{"formula": "a free-standing (010) film of 6 cation layers cut from polar orthorhombic (Pca21) ZrO2", "case": "polar axis c, 2×1 cell, bare, doped with 2 La for Zr and 1 O vacancy per 54 Å² cell, dopants in the outermost cation layer", "xc": "LDA on r2SCAN+rVV10 geometries", "remark": "not checked against measurements; includes a lasting rearrangement of the host", "solution energy E_sol of La from hexagonal La2O3, with release of monoclinic ZrO2 [eV per La]": -0.596, "vacuum-level step change ΔΔE_vac (doped minus undoped, dopant side minus opposite side) [eV]": -1.93}
{"formula": "unsupported 6-cation-layer Hf0.5Zr0.5O2 (-111) slab cleaved from the monoclinic P21/c phase", "case": "Hf and Zr alternating by plane, 2×1 in-plane cell, bare surfaces, substitutional La on Hf (2) and O vacancies (1) per 88 Å² cell, dopants in the middle of the film", "xc": "r2SCAN on r2SCAN+rVV10 geometries", "remark": "not checked against measurements", "solution energy E_sol of La from hexagonal La2O3, with release of monoclinic HfO2 [eV per La]": 1.123, "size of the change in the vacuum-level discontinuity caused by doping [eV]": 0.34}